HISS run on PbSnSe2 in P4/nmm, (100) surface, 4.4 Å film finished: computed band-gap energy = 2.02 eV
HSEsol run on Zr5Zn in P4/mmm, (110) surface, 6.7 Å film finished: computed band-gap energy = 0.00 eV
HSE12s run on orthorhombic Al3 Nb2 Ru6 Ti1 in Immm, orthorhombic finished: computed band-gap energy = 0.00 eV
r²SCAN run on monoclinic Ca1 In2 Ni2 in C2/m, monoclinic, (010)-oriented surface, 7.9 Å film finished: computed band-gap energy = 0.00 eV
HISS run on SrPdMnGe2 in I-4m2, (100) surface, 4.3 Å film finished: computed band-gap energy = 0.00 eV
HSE run on Hf6ZrTi2 in P6/mmm, (10-10) surface, 4.2 Å film finished: computed band-gap energy = 0.00 eV
AM05 run on orthorhombic In1 N1 Sc2 in Cmcm, orthorhombic finished: computed band-gap energy = 0.00 eV
HSEsol run on orthorhombic Au1 Zn2 Zr1 in Cmcm, orthorhombic finished: computed band-gap energy = 0.00 eV
HISS run on Y3Ag8 in C2/m, (001) surface, 10.9 Å film finished: computed band-gap energy = 0.00 eV
HSE run on monoclinic Hg2 O1 Rb4 in C2/m, monoclinic, (010)-oriented surface, 6.3 Å film finished: computed band-gap energy = 0.00 eV
HSE run on tetragonal Ca1 La5 Mg4 in P4/mmm, tetragonal, (110)-oriented surface, 8.3 Å film finished: computed band-gap energy = 0.00 eV
HSE run on rhombohedral In1 Sb1 Te2 in R3m, rhombohedral, (11-20)-oriented surface, 4.3 Å film finished: computed band-gap energy = 1.46 eV
HISS+SOC run on LaY4Ag in P4/mmm, (110) surface, 10.1 Å film finished: computed band-gap energy = 0.00 eV
HSE run on HT-TiPtGe in Pnma, (001) surface, 15.0 Å film finished: computed band-gap energy = 0.00 eV
r²SCAN run on tetragonal Ag1 Au1 Pt1 Zn1 in P4mm, tetragonal, (110)-oriented surface, 8.1 Å film finished: computed band-gap energy = 0.00 eV
r²SCAN run on cubic Rh2 Sc1 Zr1 in Fm-3m, cubic, (110)-oriented surface, 6.8 Å film finished: computed band-gap energy = 0.00 eV